First-principles data

- low-density a-InGaZnO₄ (ρ = 5.53 g/cm³), Zn atom (bonded to 5 O; to 4 O without the defect; 2.33 Å from the defect) at interstitial H (charge -1; as a hydroxyl; nearest metals Zn at 2.3 Å, In at 2.6 Å, Zn at 2.9 Å, In at 2.9 Å and Ga at 2.9 Å): r2SCAN meta-GGA (remark: not checked against measurements; a learned potential made the glass; metals trap two of the electrons, and in HSE06 such forms are almost never as stable as charge +1; without the cell's charged background, about 0.2 eV higher per unit of positive charge; with the core hole its sign may differ) initial-state Zn 1s core-level binding energy shift relative to the Zn average in the defect-free film -0.07 eV, initial-state Zn 1s core-level binding energy shift relative to the same atom in the defect-free structure -0.60 eV